Computed values

We ran r²SCAN ΔSCF on r²SCAN+rVV10 geometries on a Si atom (bonded to 4 Br) of intact adsorbed SiBr4 on bare Ru(0001) (coverage 0.99 per nm²) (remark: its lab check passed, but had no case like this; at best metastable, as a reacted form is lower) and found that its E_B(Si 2p3/2) (E_F = 0, calibrated to one experimental line) is 101.73 eV.